Computed values

| compound | system | theory | remark | result |
|---|---|---|---|---|
| Gd-doped wurtzite GaN with Gd on 16.7% of cation sites | (0001) epitaxial film, +1% biaxial strain, alloy modeled by one Ga40Gd8N48 SQS, polarization reversal of 48 formula units along the lowest path found without constraints | DFT (LDA) | not checked against measurements | polarization switching barrier 86.9 meV per formula unit |
| Ga-doped wurtzite Al0.67Sc0.33N with Ga on 50% of cation sites | stress-free, single Ga24Sc16Al8N48 special quasirandom structure, collective polarization reversal through the hexagonal-BN-like intermediate | HSE06 on r²SCAN+rVV10 geometries | not checked against measurements | polarization switching barrier 188.8 meV per formula unit |
| Lu-doped wurtzite GaN with Lu on 16.7% of cation sites | (0001) epitaxial film, +3% biaxial strain, alloy modeled by one Ga40Lu8N48 SQS, polarization reversal of 48 formula units along the lowest path found without constraints | DFT-PBEsol | not checked against measurements | polarization switching barrier 75.3 meV per formula unit |
| Ga-doped wurtzite Al0.75Sc0.25N with Ga on 16.7% of cation sites | 0% biaxially strained (0001) film, disorder represented by a single Al28Sc12Ga8N48 SQS, concerted polarization flip through the flat-layered hexagonal structure | HSE06 on r²SCAN+rVV10 geometries | not checked against measurements | polarization switching barrier 331.8 meV per formula unit |
| ZrO2:(Lu,Ta) in the polar Pca2₁ phase, on 3.12% and 3.12% of cation sites respectively | fully relaxed, one Zr30LuTaO64 SQS, lowest unconstrained polarization switching pathway found for 32 f.u. | DFT-PBEsol | not checked against measurements | polarization switching barrier 35.5 meV per formula unit |
| Lu-doped wurtzite AlN with Lu on 33.3% of cation sites | (0001) epitaxial film, -2% biaxial strain, alloy modeled by one Al32Lu16N48 SQS, polarization reversal of 48 formula units along the lowest path found without constraints | DFT (LDA) | not checked against measurements | polarization switching barrier 56.5 meV per formula unit |
| polar orthorhombic Hf0.5Zr0.5O2 (space group 29) with cation-site Y at 6.25% and compensating O vacancies on 1.56% of the O sublattice | (001) layer under equibiaxial strain of 0%, one Hf15Zr15Y2O63 special quasi-random cell, domain-wall-free switching with interchange of spacer and polar sublayers | DFT-PBEsol | not checked against measurements | polarization switching barrier 47.3 meV per formula unit; energy of the switched state relative to the initial state, with the dopant sites unchanged 17.3 meV per formula unit; switched charge density along c divided by two (P_s) 49.0 μC cm⁻² |
| Pca2_1 Hf0.5Zr0.5O2:(Y,Gd) with 3.12% Y and 3.12% Gd on the cation sublattice and 1.56% charge-compensating V_O on the O sublattice | zero external stress, single Hf15Zr15YGdO63 SQS cell, concerted ferroelectric switching by O migration across the cation layers via Pbcm | DFT-r2SCAN | not checked against measurements | polarization switching barrier 155.4 meV per formula unit; energy of the switched state relative to the initial state, with the dopant sites unchanged 3.6 meV per formula unit; switched charge density along c divided by two (P_s) 67.5 μC cm⁻² |
| polar Pca2₁ phase of HfO2 with 12.5 cat.% Al and compensating vacancies on 3.12% of O sites, the Al filling adjacent cation planes perpendicular to b in turn | Hf28Al4O62 simulation cell under stress-free conditions, homogeneous 180° switching with the roles of the ferroelectric and spacer layers reversed | r²SCAN+rVV10 | not checked against measurements; includes an atom's hop to another site; another path to the same state is lower | polarization switching barrier 83.8 meV per formula unit |
| polar orthorhombic HfO2 (space group 29) with cation-site Mg at 3.12% and compensating O vacancies on 1.56% of the O sublattice | zero stress, single Hf31MgO63 SQS cell, homogeneous polarization switching with polar and spacer layers interchanged | DFT-PBEsol | not checked against measurements; another path to the same state is lower | polarization switching barrier 97.2 meV per formula unit |
| polar o-ZrO2 with 6.25% of the cations replaced by Te | fully relaxed, one Zr30Te2O64 SQS, lowest unconstrained polarization switching pathway found for 32 f.u. | DFT (LDA) | not checked against measurements | polarization switching barrier 49.7 meV per formula unit |
| Gd-doped wurtzite Al0.83Sc0.17N with Gd on 12.5% of cation sites | stress-free, single Al34Sc8Gd6N48 special quasirandom structure, collective polarization reversal through the hexagonal-BN-like intermediate | DFT-PBEsol | not checked against measurements | polarization switching barrier 122.9 meV per formula unit; energy of the switched state relative to the initial state, with the dopant sites unchanged -0.9 meV per formula unit |
| Zr-doped o-HfO2 (Pca2₁) at 25% of the cation sites, with the dopants layered in successive adjacent cation planes perpendicular to a | zero stress, Hf24Zr8O64 supercell, homogeneous polarization switching via the tetragonal phase | DFT (LDA) | not checked against measurements | polarization switching barrier 67.3 meV per formula unit; energy of the switched state relative to the initial state, with the dopant sites unchanged 0.0 meV per formula unit; switched charge density along c divided by two (P_s) 56.8 μC cm⁻² |
| polar orthorhombic (Pca21) HfO2 with Y on 12.5% of the cation sites and Ta on 12.5% of the cation sites | stress-free, one quasi-random Hf24Y4Ta4O64 cell, uniform polarization reversal with oxygen crossing the cation planes, through Pbcm | DFT-PBEsol | not checked against measurements | polarization switching barrier 151.0 meV per formula unit; energy of the switched state relative to the initial state, with the dopant sites unchanged 0.3 meV per formula unit; switched charge density along c divided by two (P_s) 67.8 μC cm⁻² |
| polar o-HfO2 with 18.8% of the cations replaced by Ti | zero stress, single Hf26Ti6O64 SQS cell, homogeneous polarization switching with polar and spacer layers interchanged | DFT (LDA) | not checked against measurements | polarization switching barrier 79.8 meV per formula unit; energy of the switched state relative to the initial state, with the dopant sites unchanged -1.8 meV per formula unit; switched charge density along c divided by two (P_s) 58.6 μC cm⁻² |
| Ga-doped wurtzite Al0.67Sc0.33N with Ga on 16.7% of cation sites | +1% biaxially strained (0001) film, disorder represented by a single Al24Sc16Ga8N48 SQS, concerted polarization flip through the flat-layered hexagonal structure | r²SCAN+rVV10 | not checked against measurements | polarization switching barrier 206.1 meV per formula unit; energy of the switched state relative to the initial state, with the dopant sites unchanged 2.4 meV per formula unit |
| polar orthorhombic ZrO2 (space group 29) with cation-site Mg at 3.12% and compensating O vacancies on 1.56% of the O sublattice | (001) film with ε_xx = ε_yy = -2% in the film plane, one Zr31MgO63 SQS supercell, all polar units switched together via the tetragonal phase | DFT-PBEsol | not checked against measurements | polarization switching barrier 31.1 meV per formula unit; energy of the switched state relative to the initial state, with the dopant sites unchanged 9.0 meV per formula unit; switched charge density along c divided by two (P_s) 56.0 μC cm⁻² |
| polar orthorhombic Hf0.5Zr0.5O2 (space group 29) with cation-site Lu at 6.25% and compensating O vacancies on 1.56% of the O sublattice | fully relaxed, one Hf15Zr15Lu2O63 SQS, lowest unconstrained polarization switching pathway found for 32 f.u. | DFT-r2SCAN | not checked against measurements | polarization switching barrier 42.0 meV per formula unit |
| polar orthorhombic (Pca21) ZrO2 with Gd on 3.12% of the cation sites, Sc on 3.12% of the cation sites and compensating vacancies on 1.56% of the O sites | stress-free, one quasi-random Zr30GdScO63 cell, uniform polarization reversal with the polar and spacer layers swapping roles | DFT (LDA) | not checked against measurements | polarization switching barrier 32.9 meV per formula unit; energy of the switched state relative to the initial state, with the dopant sites unchanged 20.4 meV per formula unit; switched charge density along c divided by two (P_s) 50.8 μC cm⁻² |
| wurtzite GaN with B on 8.33% of the cation sites | (0001) film at -3% biaxial strain, one quasi-random Ga44B4N48 cell, lowest unconstrained path found for polarization reversal in 48 formula units | HSE06 on r²SCAN+rVV10 geometries | not checked against measurements | polarization switching barrier 118.8 meV per formula unit |
| o-HfO2 (Pca2₁, polar) | (001) thin film, +3% epitaxial strain, lowest unconstrained path found for ferroelectric switching of 32 f.u. | DFT-PBEsol | not checked against measurements; the path passes a structure below both polar states; its saddle is one of uniform reversal | polarization switching barrier 8.4 meV per formula unit |
| wurtzite Al0.67Sc0.33N with B on 16.7% of the cation sites | (0001) film at +2% biaxial strain, one quasi-random Al24Sc16B8N48 cell, lowest unconstrained path found for polarization reversal in 48 formula units | HSE06 on r²SCAN+rVV10 geometries | not checked against measurements | polarization switching barrier 61.7 meV per formula unit |
| Zn-doped wurtzite GaN with 6.25% cation substitution and compensating N vacancies on 2.08% of N sites | fully relaxed, one Ga45Zn3N47 SQS, lowest unconstrained polarization switching pathway found for 48 f.u. | HSE06 on r²SCAN+rVV10 geometries | not checked against measurements | polarization switching barrier 99.8 meV per formula unit |
| Na and Sc co-doped wurtzite ZnO (4.17% and 4.17% of cation sites, respectively) | fully relaxed, one Zn44Na2Sc2O48 SQS, lowest unconstrained polarization switching pathway found for 48 f.u. | HSE06 on r²SCAN+rVV10 geometries | not checked against measurements | polarization switching barrier 52.5 meV per formula unit |
| HfO2:(Gd,Nb) in the polar Pca2₁ phase, on 6.25% and 6.25% of cation sites respectively | fully relaxed, one Hf28Gd2Nb2O64 SQS, lowest unconstrained polarization switching pathway found for 32 f.u. | DFT (LDA) | not checked against measurements; its saddle is one of uniform reversal | polarization switching barrier 51.1 meV per formula unit |
| Ga-doped wurtzite Al0.67Sc0.33N with Ga on 8.33% of cation sites | -1% biaxially strained (0001) film, disorder represented by a single Al28Sc16Ga4N48 SQS, concerted polarization flip through the flat-layered hexagonal structure | r²SCAN+rVV10 | not checked against measurements | polarization switching barrier 314.2 meV per formula unit; energy of the switched state relative to the initial state, with the dopant sites unchanged 1.7 meV per formula unit |
| polar orthorhombic ZrO2 (space group 29) with cation-site Ba at 3.12% and compensating O vacancies on 1.56% of the O sublattice | (111)-oriented film at +2% epitaxial strain, biaxial, one Zr31BaO63 special quasirandom structure, uniform switching through the Pbcm phase, oxygen ions passing through the cation planes | r²SCAN+rVV10 | not checked against measurements | polarization switching barrier 139.0 meV per formula unit; energy of the switched state relative to the initial state, with the dopant sites unchanged 2.3 meV per formula unit; switched charge density along c divided by two (P_s) 67.8 μC cm⁻²; P_s along the film normal 38.6 μC cm⁻² |
| polar orthorhombic HfO2 (space group 29) with cation-site Ba at 3.12% and compensating O vacancies on 1.56% of the O sublattice | (111)-oriented film at 0% epitaxial strain, biaxial, one Hf31BaO63 special quasirandom structure, uniform switching through the Pbcm phase, oxygen ions passing through the cation planes | DFT (LDA) | not checked against measurements | polarization switching barrier 155.0 meV per formula unit; energy of the switched state relative to the initial state, with the dopant sites unchanged -0.2 meV per formula unit; switched charge density along c divided by two (P_s) 64.5 μC cm⁻² |
| Dy-doped wurtzite GaN with Dy on 25% of cation sites | stress-free, single Ga36Dy12N48 special quasirandom structure, collective polarization reversal through the hexagonal-BN-like intermediate | r²SCAN+rVV10 | not checked against measurements | polarization switching barrier 321.5 meV per formula unit; energy of the switched state relative to the initial state, with the dopant sites unchanged 9.4 meV per formula unit; switched charge density along c divided by two (P_s) 114.2 μC cm⁻² |
| polar orthorhombic ZrO2 (space group 29) with cation-site Ga at 6.25% and compensating O vacancies on 1.56% of the O sublattice | zero stress, single Zr30Ga2O63 SQS cell, homogeneous polarization switching with polar and spacer layers interchanged | DFT (LDA) | not checked against measurements | polarization switching barrier 31.3 meV per formula unit; energy of the switched state relative to the initial state, with the dopant sites unchanged 24.8 meV per formula unit; switched charge density along c divided by two (P_s) 46.4 μC cm⁻² |
| ZrO2:(In,Nb) in the polar Pca2₁ phase, on 6.25% and 6.25% of cation sites respectively | unstressed, one Zr28In2Nb2O64 SQS, uniform polarization inversion, polar → tetragonal → reversed polar | DFT (LDA) | not checked against measurements | polarization switching barrier 36.8 meV per formula unit; energy of the switched state relative to the initial state, with the dopant sites unchanged -0.9 meV per formula unit; switched charge density along c divided by two (P_s) 56.5 μC cm⁻² |
| polar orthorhombic HfO2 (space group 29) with cation-site Al at 6.25% and compensating O vacancies on 1.56% of the O sublattice | (001) epitaxial film, +2% biaxial strain, alloy modeled by one Hf30Al2O63 SQS, polarization reversal of 32 formula units along the lowest path found without constraints | DFT-PBEsol | not checked against measurements; the path passes a structure below both polar states; its saddle is one of uniform reversal | polarization switching barrier 29.3 meV per formula unit |